Crystal, Symmetry, Functional, Calculated band gap [eV]
monoclinic NiVO4, No. 15, DFT-HSE06, 2.19
triclinic Cu2MgV2O8, No. 2, r2SCAN+U, 1.88
tetragonal LiBeP, No. 129, DFT-HSE06, 1.75
monoclinic Na3Bi2(BO3)3, No. 14, r2SCANh, 4.62